Task: estimate the transition-state theory on r2SCAN+rVV10 result for MoCl5 adsorbed on a full inhibitor layer of trimethoxy(phenyl)silane (bound by SiPh(OMe)3 → SiC9H13O3* + ½ H2; 1.3 per nm²) on clean (110) surface of tungsten (1.48 nm² slab cell, gas phase at 10 Pa) (remark: not checked against measurements; with estimated vibrations).
Answer: log10 θeq of the intact molecule at 400 °C, neglecting reactions 0.0

Q: What does transition-state theory on rev-vdW-DF2//r2SCAN+rVV10 give for trichloro(cyclopentadienyl)hafnium adsorbed on a full inhibitor layer of butanethiol (bound by BuSH → C4H9S* + ½ H2; 6.1 per nm²) on clean (111) surface of copper (1.48 nm² slab cell, gas phase at 10 Pa) (remark: not checked against measurements; with estimated vibrations)?
A: The log10 θeq of the intact molecule at 250 °C, neglecting reactions is -11.4.

Q: What does transition-state theory on optB88-vdW//r2SCAN+rVV10 give for HfCl4 adsorbed on a full inhibitor layer of acetic acid (bound by AcOH + OH* → C2H3O2* + H2O; 3.8 per nm²), less one molecule per cell, on Ru(0001) surface covered by disordered RuO2 with 3.8 OH/nm² (Ru native-oxide model) (1.57 nm² slab cell, gas phase at 10 Pa) (remark: not checked against measurements; a better pose may have been missed; its electronic state is in doubt; one patch of a glass that a learned potential made; the reference layer relaxed to a lower form; with estimated vibrations)?
A: The log10 θeq of the intact molecule at 250 °C, neglecting reactions is 0.0.

Task: estimate the transition-state theory on rev-vdW-DF2//r2SCAN+rVV10 result for 1-octanethiol adsorbed on amorphous Si3N4 with 4.3 NH2 and 4.3 NH per 100 Å² of surface (2.33 nm² slab cell, gas phase at 10 Pa) (remark: not checked against measurements; one patch of a glass that a learned potential made; the slab has a lower form).
Answer: log10 θeq of the intact molecule at 250 °C, neglecting reactions -6.7

Task: estimate the transition-state theory on optB88-vdW//r2SCAN+rVV10 result for isopropanol adsorbed on bare TiN(100) (1.16 nm² cell, gas at 10 Pa) (remark: not checked against measurements; its electronic state is in doubt).
Answer: log10 θeq of the intact molecule at 250 °C, neglecting reactions -4.5

Q: What does transition-state theory on optB88-vdW//r2SCAN+rVV10 give for tricarbonyl(trimethylenemethane)ruthenium adsorbed on a full inhibitor layer of trimethoxy(propyl)silane (bound by Si(nPr)(OMe)3 + H* → SiC5H13O2* + CH4O; 1.6 per nm²), less one molecule per cell, on amorphous Ta2O5 surface bearing 4.7 OH groups per nm² (1.27 nm² slab cell, gas phase at 10 Pa) (remark: not checked against measurements; one patch of a glass that a learned potential made; the slab has a lower form; with estimated vibrations)?
A: The log10 θeq of the intact molecule at 250 °C, neglecting reactions is -6.6.

Q: What does transition-state theory on rev-vdW-DF2//r2SCAN+rVV10 give for tricarbonyl(trimethylenemethane)ruthenium adsorbed on a full inhibitor layer of trimethoxy(propyl)silane (bound by Si(nPr)(OMe)3 + H* → SiC5H13O2* + CH4O; 2.0 per nm²) on amorphous WO3 with 4.1 OH per nm² (a model of tungsten's native oxide) (1.46 nm² cell, gas at 10 Pa) (remark: not checked against measurements; one patch of a glass that a learned potential made; with estimated vibrations)?
A: The log10 θeq of the intact molecule at 250 °C, neglecting reactions is -9.8.

Q: What does transition-state theory on ωB97M-V//r2SCAN+rVV10 give for methanesulfonic acid adsorbed on amorphous Al2O3 surface bearing 7.2 OH groups per nm² (1.11 nm² slab cell, gas phase at 10 Pa) (remark: not checked against measurements; one patch of a glass that a learned potential made; the slab has a lower form)?
A: The log10 θeq of the intact molecule at 250 °C, neglecting reactions is -1.0.

Task: estimate the transition-state theory on ωB97M-V//r2SCAN+rVV10 result for bis(ethylcyclopentadienyl)ruthenium adsorbed on a full inhibitor layer of trimethoxy(propyl)silane (bound by Si(nPr)(OMe)3 + H* → SiC5H13O2* + CH4O; 2.8 per nm²), less one molecule per cell, on amorphous SiO2 with 4.1 OH per nm² (1.45 nm² cell, gas at 10 Pa) (remark: not checked against measurements; one patch of a glass that a learned potential made; the slab has a lower form; with estimated vibrations).
Answer: log10 θeq of the intact molecule at 250 °C, neglecting reactions -6.3

Q: What does transition-state theory on HSE06-D3(BJ)//r2SCAN+rVV10 give for MoOF4 adsorbed on amorphous HfO2 surface bearing 6.7 OH groups per nm² (1.19 nm² slab cell, gas phase at 10 Pa) (remark: not checked against measurements; includes a rearrangement of the surface; one patch of a glass that a learned potential made; the adsorbed molecule has a nearly broken bond)?
A: The log10 θeq of the intact molecule at 250 °C, neglecting reactions is 0.0.

Task: estimate the transition-state theory on r2SCAN+rVV10 result for tetrakis(dimethylamido)hafnium adsorbed on a full inhibitor layer of ethanethiol (bound by EtSH → C2H5S* + ½ H2; 6.3 per nm²) on clean (0001) surface of ruthenium (1.57 nm² slab cell, gas phase at 10 Pa) (remark: not checked against measurements; with estimated vibrations).
Answer: log10 θeq of the intact molecule at 250 °C, neglecting reactions -9.5

Task: estimate the transition-state theory on optB88-vdW//r2SCAN+rVV10 result for tetrakis(dimethylamido)hafnium adsorbed on a full inhibitor layer of 3-hexyne (bound by hexyne → C6H9* + ½ H2; 3.3 per nm²) on clean (110) surface of molybdenum (1.54 nm² slab cell, gas phase at 10 Pa) (remark: not checked against measurements; with estimated vibrations).
Answer: log10 θeq of the intact molecule at 250 °C, neglecting reactions -7.3

Task: estimate the transition-state theory on rev-vdW-DF2//r2SCAN+rVV10 result for H2 adsorbed on Cu2O(100) with 5.6 bridging OH per nm² (a model of copper's native oxide), carrying the product of Ru(EtCp)2 → C14H17Ru* + H* (by C-H scission, and then H2O leaves to the gas, taking the surface's OH with it) (1.43 nm² cell, gas at 10 Pa) (remark: not checked against measurements; the precursor's own reaction is doubtful; the reference surface relaxed to a lower form).
Answer: log10 θeq of the intact molecule at 250 °C, neglecting reactions -7.8